Computed values

Tb2Ni2Al in Cmmm by r2SCAN => shear modulus 40 GPa, Young's modulus 103 GPa
SnPt2 in #139 by r2SCAN => shear modulus 42 GPa, Young's modulus 116 GPa